According to HSE06, a vacancy on the Ga site near the interface of Al₂O₃ and In₀.₅Ga₀.₅As (110) (d = 5.0 Å from interface 1 on the In₀.₅Ga₀.₅As side, upper In₀.₅Ga₀.₅As (110) face contacting Al₂O₃, 4×As coordination) (remark: one site in one model; one charge is only metastable; the defect moves or rebonds away from this site; not converged with the cell's size; this method missed its lab check) has a Fermi level position above the In₀.₅Ga₀.₅As VBM where the stable charge state changes between +1 and 0 of 0.70 eV, a (+1/0) charge transition level below the CBM of In₀.₅Ga₀.₅As of -0.18 eV, a thermodynamic transition level ε(+1/0) relative to the valence band maximum of amorphous Al₂O₃ of 4.76 eV, an E_CBM(a-Al₂O₃) − ε(+1/0) of 0.68 eV, a Fermi level position above the In₀.₅Ga₀.₅As VBM where the stable charge state changes between 0 and -1 of 0.65 eV and a (0/-1) charge transition level below the CBM of In₀.₅Ga₀.₅As of -0.13 eV.